Si(100)-(2×1), with one Cl on each dimer atom, etch step (*O)(*Si)(*SiCl)SiCl + Cl(g) → (*O)(*SiCl)SiCl2 + *Si• (Cl• breaking the Si-Si back bond; O inserted in one of its back bonds), 1.18 nm² cell by r²SCAN+rVV10 -> bond distance of the new Si–Cl bond in the final state 2.04 Å
Cl-terminated Si0.5Ge0.5(100)-(2×1) with one Cl per dimer atom, etch step (*Si)2SiCl2 + Cl2(g) → (*Si)SiCl3 + *SiCl (Cl2 breaking the Si-Si back bond; once the site has reacted with 1 Cl2), at the Si that starts bonded to Cl at 2.04, Cl at 2.06, Si at 2.33 and Si at 2.33 Å, whose 2.33 Å bond breaks, 1.22 nm² cell by r²SCAN+rVV10 (remark: includes the strain of a crowded layer; one random arrangement of the alloy) -> new silicon–chlorine bond length in the product, shorter of two 2.05 Å, equilibrium length of the longer new Si-Cl bond in the product 2.10 Å
a-Si3N4 surface model with 4.3 NH2 sites and 4.3 NH sites per nm², etch step (*N)2(*NH)SiF + HCl(g) → (*N)(*NH)SiClF + *NH (HCl breaking the Si-N back bond (to *N)), at the Si that starts bonded to F at 1.61, N at 1.70, N at 1.78 and N at 1.82 Å, whose 1.78 Å bond breaks, 1.16 nm² cell by r²SCAN+rVV10 (remark: its edge-sharing tetrahedra may be unusually reactive; one patch of a glass that a learned potential made; one site of one small amorphous model; the surface is metastable, as it has a lower form) -> bond length d_Si–Cl in the product for the bond formed in the reaction 2.27 Å, bond length d_N–H in the product for the bond formed in the reaction 1.02 Å